Computed values

* Ti6ZnBi in Pm-3, Pb replacing Bi, 1 in every 4 substituted: rev-vdW-DF2 (remark: doubtful: it includes the strain energy of another functional's geometry) substitution energy 0.14 eV
* ordered Hg0.25Zn0.75Se0.5Te0.5 in R3m, Cd replacing Zn (site 2 of 3), 1 in every 12 substituted: r2SCAN+rVV10 (remark: doubtful: it includes the strain energy of another functional's geometry) substitution energy -0.02 eV
* Sr2CuO2Cl2 in I4/mmm, S substituting for Cl, 1 in 10: r2SCAN+SOC (remark: doubtful: it includes the strain energy of another functional's geometry) substitution energy 2.40 eV
* ZrAg5 in C2/m, Au replacing Ag (next to 12 Ag), 1 in every 30 substituted: DFT-r2SCAN substitution energy -0.16 eV
* In5AlP5Sb in P3m1, S replacing P (site 2 of 5), 1 in every 15 substituted: DFT (LDA) (remark: doubtful: it includes the strain energy of another functional's geometry) substitution energy -0.03 eV
* Na5PuO6 in C2/m, S replacing O (site 1 of 2), 1 in every 18 substituted: SevenNet-0 (machine-learned potential) substitution energy 3.06 eV
* YAlC in Cmcm, Ge replacing Al, 1 in every 12 substituted: SevenNet-0 (machine-learned potential) substitution energy 0.33 eV
* L12 CrPt3 in Pm-3m, Ir substituting for Cr, 1 in 8: DFT-PBEsol (remark: doubtful) substitution energy 1.71 eV
* Mg2Mo3O8 in P63mc, Bi substituting for Mg (6-fold site), 1 in 4: r2SCAN+D3(BJ) (remark: doubtful: this method may have relaxed the cell to another structure than the given one) substitution energy 4.48 eV
* YAsTe in Pnma, Bi replacing Te, 1 in every 8 substituted: MS-B86bl (remark: doubtful: it includes the strain energy of another functional's geometry) substitution energy 1.67 eV
* orthorhombic MgGeN2 in Pna21, Ir substituting for Ge, 1 in 8: DFT-HSE06 (remark: doubtful: it includes the strain energy of another functional's geometry) substitution energy 5.05 eV
* K3AuSn4 in Pmmn, Sb replacing Sn (site 2 of 2), 1 in every 16 substituted: DFT-PBEsol substitution energy 0.02 eV